Simulation summary

With r2SCAN on HSE06 geometries, we obtain for the O vacancy in baddeleyite-type HfO2 (charge +1, spin 1/2, on the O site with 3 Hf at a mean 2.08 Å, about C1 symmetry, nucleus: Hf with 6 O at 2.03 to 2.17 Å, 4.1 Å from the atom with the most spin) (remark: hardly checked against measurements for such a metal; the orbital term is left out, and may be large; the isotropic part lacks core polarization) an isotropic ¹⁷⁷Hf hyperfine coupling a of 107 MHz and an axial ¹⁷⁷Hf hyperfine coupling b (A∥ = a + 2b) of 8.52 MHz.